Simulation summary

Crystal	Space group	Case	Theory	Remark	Substitution energy E<sub>sub</sub> [eV]
FeIr7	I4/mmm	Ru substituting for Fe, 1 in 4	r²SCAN	doubtful: it includes the strain energy of another functional's geometry	0.37
chalcopyrite ZnSnP<sub>2</sub>	-	substitutional nitrogen impurity at the phosphorus site (N<sub>P</sub>), 1 in 16	PET-MAD-S 1.6 (machine-learned potential)	-	1.21
wurtzite-stannite Cu2ZnGeS4	Pmn21	substitutional Te impurity at the S site (Te_S) (site 2 of 3), 1 in 16	r2SCAN+D3(BJ)	-	1.39
In2 N1 P1	P3m1, #156	substitutional silicon impurity at the indium site (Si<sub>In</sub>) (site 2 of 6), 1 in 18	GGA-PBEsol	doubtful	-1.41
hexagonal WSi<sub>2</sub>	-	substitutional aluminum impurity at the tungsten site (Al<sub>W</sub>), 1 in 9	N12	doubtful: it includes the strain energy of another functional's geometry	2.72
delta-SrSiO<sub>3</sub>	-	substitutional sodium impurity at the strontium site (Na<sub>Sr</sub>) (site 3 of 3), 1 in 6	SevenNet-l3i5 (machine-learned potential)	-	4.37
Ge3Si	R3m	As substituting for Ge (site 4 of 12), 1 in 36	GGA-PBEsol	doubtful: it relaxed to a cell whose proportions differ from the given one's by over 8%	0.61
intermetallic YCo<sub>4</sub>Al	P-6m2, #187	substitutional nickel impurity at the cobalt site (Ni<sub>Co</sub>) (6-fold site), 1 in 24	GGA-PBEsol	-	-0.10
AgAlO2	Pna21	Cd substituting for Al, 1 in 8	MACE-MPA-0+D3(BJ) (machine-learned potential)	-	6.33
Ir1 La2 O2 P2 Rh1	P-4m2, #115	substitutional indium impurity at the rhodium site (In<sub>Rh</sub>), 1 in 4	r²SCAN	-	3.19
As1 S1 Sc2	R-3m, #166	substitutional molybdenum impurity at the scandium site (Mo<sub>Sc</sub>), 1 in 14	HSE	-	3.82
HfV<sub>2</sub>O<sub>7</sub> (hafnium vanadium oxide)	Pa-3, #205	substitutional germanium impurity at the oxygen site (Ge<sub>O</sub>) (next to 2 V), 1 in 28	optB88-vdW	doubtful: it includes the strain energy of another functional's geometry	6.66
ScCuHfSe<sub>4</sub> (scandium copper hafnium selenide)	Imma, #74	substitutional silver impurity at the copper site (Ag<sub>Cu</sub>), 1 in 4	HSE	doubtful: it includes the strain energy of another functional's geometry	0.24
Cd1 F1 Ra1 Sb1	P4/nmm, #129	substitutional arsenic impurity at the antimony site (As<sub>Sb</sub>), 1 in 8	rMS-RPBEl	doubtful: it includes the strain energy of another functional's geometry	-0.15
intermetallic PdAu<sub>6</sub>	P4/mmm, #123	substitutional mercury impurity at the gold site (Hg<sub>Au</sub>) (10-fold site), 1 in 24	rev-vdW-DF2	doubtful: it includes the strain energy of another functional's geometry	-0.14
Al3 P2 Sb1	I-4m2, #119	substitutional mercury impurity at the aluminum site (Hg<sub>Al</sub>) (next to 2 P and 2 Sb), 1 in 15	vdW-DF-cx	doubtful: it includes the strain energy of another functional's geometry	1.16
Al<sub>4</sub>Hf<sub>2</sub>ZrC<sub>6</sub> (aluminum hafnium zirconium carbide)	R3m, #160	substitutional tin impurity at the aluminum site (Sn<sub>Al</sub>) (site 3 of 4), 1 in 16	BEEF-vdW	doubtful: it includes the strain energy of another functional's geometry	2.16
InSb (indium antimonide)	P3m1, #156	substitutional arsenic impurity at the indium site (As<sub>In</sub>), 1 in 18	HSE	-	1.58
Ti4GaGeN2	P-6m2	Pb substituting for Ga, 1 in 4	GGA-PBEsol	doubtful	1.21
TaWN (tantalum tungsten nitride)	P31m, #157	substitutional carbon impurity at the nitrogen site (C<sub>N</sub>) (site 2 of 2), 1 in 9	r²SCAN	-	0.51
intermetallic ScZrRuCo	P4mm, #99	substitutional lanthanum impurity at the scandium site (La<sub>Sc</sub>), 1 in 8	r²SCAN	-	1.66
intermetallic Ca<sub>2</sub>Pd<sub>3</sub>AuAl<sub>4</sub>	P-4m2, #115	substitutional sodium impurity at the calcium site (Na<sub>Ca</sub>), 1 in 8	PET-OMat-S (machine-learned potential)	-	1.30
intermetallic Zr<sub>2</sub>RuGa<sub>8</sub>	P4/mmm, #123	substitutional tin impurity at the gallium site (Sn<sub>Ga</sub>) (site 2 of 3), 1 in 32	TM	doubtful: it includes the strain energy of another functional's geometry	0.53
intermetallic Rh<sub>2</sub>PtIn	I4/mmm, #139	substitutional silver impurity at the indium site (Ag<sub>In</sub>), 1 in 8	PET-MAD-S 1.6 (machine-learned potential)	-	1.63